Calculated properties

a-HfO₂ (6.7 F/nm²), Si atom (bonded to 3 H and N; one of 3 alike) of intact adsorbed trisilylamine, surface concentration Γ = 0.84 nm⁻²
functional: r2SCAN+rVV10
remark: one small patch, and a learned potential made the glass; the surface is metastable, as it has a lower form
shortest Si-H bond distance: 1.48 Å
longest Si–H bond: 1.49 Å
interatomic distance between bonded Si and N atoms: 1.79 Å
height above the topmost non-hydrogen atom of the adsorbate-free surface: -0.4 Å

Ir(111) with one fcc-bound O atom per four top-layer Ir atoms (2×2 periodicity), Si atom (bonded to 3 H and Cl) of intact adsorbed SiH3Cl, surface concentration Γ = 0.98 nm⁻²
functional: r2SCAN+rVV10
remark: at best metastable, as a reacted form is lower
shortest Si-H bond distance: 1.47 Å
longest Si–H bond: 1.48 Å
interatomic distance between bonded Si and Cl atoms: 2.11 Å
height above the topmost non-hydrogen atom of the adsorbate-free surface: 2.3 Å

silicon (100) surface (2×1) whose dimers each carry one hydrogen atom and one NH₂ group, with all the groups on the same side of the row, Si atom (bonded to 2 H and 2 I, and to N of the surface) of intact adsorbed SiH2I2, surface concentration Γ = 0.85 nm⁻²
functional: r2SCAN+rVV10
remark: at best metastable, as a reacted form is lower
shortest Si-H bond distance: 1.47 Å
longest Si–H bond: 1.48 Å
shortest Si-I bond distance: 2.50 Å
longest Si–I bond: 2.64 Å
silicon–nitrogen bond distance to the surface: 2.06 Å
height above the topmost non-hydrogen atom of the adsorbate-free surface: 1.3 Å